Computed values

Crystal; Symmetry; Theory; Result
V3Ti2C5; R-3m; r2SCAN; "superconducting gap variation across the Fermi surface (r2SCAN, SOC-corrected where applicable) 78 %; clean-limit λL (r2SCAN, SOC-corrected where applicable) 63 nm; intrinsic coherence length ξ0 (r²SCAN, SOC-corrected where applicable) 42 nm; product λ⟨ω²⟩ of EPC constant and mean square phonon frequency in r2SCAN, with any SOC correction 1229 meV²; r2SCAN logarithmically averaged phonon energy ħω_log, with the spin-orbit coupling correction if any 32.6 meV"
Nb; Im-3m; r2SCAN; "superconducting gap variation across the Fermi surface (r2SCAN, SOC-corrected where applicable) 22 %; clean-limit λL (r2SCAN, SOC-corrected where applicable) 34 nm; intrinsic coherence length ξ0 (r²SCAN, SOC-corrected where applicable) 16 nm; product λ⟨ω²⟩ of EPC constant and mean square phonon frequency in r2SCAN, with any SOC correction 368 meV²; r2SCAN logarithmically averaged phonon energy ħω_log, with the spin-orbit coupling correction if any 11.0 meV; thermodynamic critical field Hc at 0 K 397 mT"